Calculated properties

rutile (TiO2), O vacancy defect, charge +1, spin 1/2, about Cs symmetry, nucleus: Ti with 6 O at 1.87 to 2.02 Å, 2.82 Å from the atom with the most spin by HSE06 (remark: hardly checked against measurements for such a metal; the defect's images may have set the spin's place; its structure isn't quite that of the measured centre; the orbital term is left out, and may be large) → A_dip(⁴⁷Ti) (A∥ = A_iso + 2A_dip) -1.38 MHz
wurtzite GaN, Ti in an interstitial position, charge +3, spin 1/2, about Cs symmetry, nucleus: Ti with 6 N at 1.83 to 2.68 Å and 5 Ga at 2.46 to 2.58 Å, part of the defect and with the most spin by DD-PBE0 on HSE06 geometries (remark: transition-metal guests' couplings missed their lab check; the orbital term is left out, and may be large) → A_dip(⁴⁷Ti) (A∥ = A_iso + 2A_dip) 14.3 MHz
β-Si3N4 [P63/m, no. 176], H in an interstitial position neighboring a Ti-on-Si substitution, charge 0, spin 1/2, about Cs symmetry, nucleus: Ti with 5 N at 1.91 to 2.54 Å and 1 H at 2.32 Å, part of the defect and with the most spin by HSE06 (remark: transition-metal guests' couplings missed their lab check; the orbital term is left out, and may be large) → A_dip(⁴⁷Ti) (A∥ = A_iso + 2A_dip) 13.4 MHz
monoclinic HfO2, H in an interstitial position neighboring a Ti-on-Hf substitution, charge 0, spin 1/2, about C1 symmetry, nucleus: Ti with 7 O at 2.08 to 2.20 Å and 1 H at 2.20 Å, part of the defect and with the most spin by PBEsol on HSE06 geometries (remark: transition-metal guests' couplings missed their lab check; the orbital term is left out, and may be large) → A_dip(⁴⁷Ti) (A∥ = A_iso + 2A_dip) 15.1 MHz
baddeleyite (ZrO2), Ti-on-Zr substitution, charge +2, spin 1, about C1 symmetry, nucleus: Ti with 7 O at 1.89 to 2.17 Å, part of the defect, 2.11 Å from the atom with the most spin by HSE06 (remark: transition-metal guests' couplings missed their lab check; a lower, rearranged state exists; the orbital term is left out, and may be large) → A_dip(⁴⁷Ti) (A∥ = A_iso + 2A_dip) -0.10 MHz
Si2N2O [Cmc21, no. 36], Ti-on-Si substitution, charge -1, spin 1/2, about C1 symmetry, nucleus: Ti with 1 O at 1.84 Å and 3 N at 1.95 to 1.97 Å, part of the defect and with the most spin by DD-PBE0 on HSE06 geometries (remark: transition-metal guests' couplings missed their lab check; the orbital term is left out, and may be large) → A_dip(⁴⁷Ti) (A∥ = A_iso + 2A_dip) 15.7 MHz